compound  symmetry  case  theory  remark  energy of formation [eV]
Y6AlTe2  No. 189  neutral Te self-interstitial, 27-atom cell, μ_i = μ_i(pure element)  PET-OMAD-S (machine-learned potential)  -  -0.1
PdAu14In  No. 38  neutral vacancy on the Au sublattice (site 6 of 7), 32-atom cell, μ_i = μ_i(pure element)  DFT-r2SCAN  -  0.5
ordered Hf0.75Ti0.25SeTe  No. 156  neutral antisite Hf on the Te sublattice (site 4 of 4), 36-atom cell, μ_i = μ_i(pure element)  PET-OMat-S (machine-learned potential)  doubtful: it includes the strain energy of another functional's geometry  2.9
PtNi3Si5  P3m1  neutral Ni vacancy (next to 4 Si), 36-atom cell, from the pure elements  MACE-MPA-0 (machine-learned potential)  -  0.4
ordered MoS1.2Se0.8  No. 8  neutral S self-interstitial, 30-atom cell, μ_i = μ_i(pure element)  DFT (LDA)  doubtful: it includes the strain energy of another functional's geometry  2.6
Ba3InSb2O9  P-3m1  neutral O vacancy (next to 1 In and 1 Sb), 45-atom cell, from the pure elements  mBEEF  doubtful: it includes the strain energy of another functional's geometry  3.7
ordered In0.5Al0.5P0.375As0.625  No. 8  neutral antisite As on the Al sublattice (next to 1 As and 3 P), 32-atom cell, μ_i = μ_i(pure element)  DFT-HSE06  -  2.8
TaNb6In  No. 200  neutral vacancy on the Ta sublattice, 32-atom cell, μ_i = μ_i(pure element)  MACE-MPA-0 (machine-learned potential)  -  2.8
Ti3Mo2Ni  No. 123  neutral vacancy on the Mo sublattice, 24-atom cell, μ_i = μ_i(pure element)  DFT-PBEsol  -  2.0
Zr3PtNi2Zn3  No. 157  neutral antisite Zn on the Ni sublattice, 27-atom cell, μ_i = μ_i(pure element)  MACE-MPA-0 (machine-learned potential)  -  0.5
ordered ZnSe0.5Te0.5  No. 156  neutral vacancy on the Zn sublattice (site 4 of 8), 48-atom cell, μ_i = μ_i(pure element)  DFT-HSE06  doubtful: it includes the strain energy of another functional's geometry  4.2
Nb3Mo3CN5  No. 156  neutral vacancy on the N sublattice (site 5 of 5), 48-atom cell, μ_i = μ_i(pure element)  DFT-PBEsol  -  2.0
PtGaSi  No. 216  neutral antisite Si on the Ga sublattice, 48-atom cell, μ_i = μ_i(pure element)  MS-PBEl  doubtful: it includes the strain energy of another functional's geometry  0.1
Ba2HfSe4  No. 11  neutral Li interstitial defect, 28-atom cell, μ_i = μ_i(pure element)  DFT-PBEsol  -  -0.4
ZrRuSi  No. 9  neutral antisite Ru on the Zr sublattice (11-fold site), 36-atom cell, μ_i = μ_i(pure element)  PET-OMat-S (machine-learned potential)  -  2.2
Pb4SnS4Se  No. 12  neutral O interstitial defect, 30-atom cell, μ_i = μ_i(pure element)  DFT-r2SCAN  -  -0.3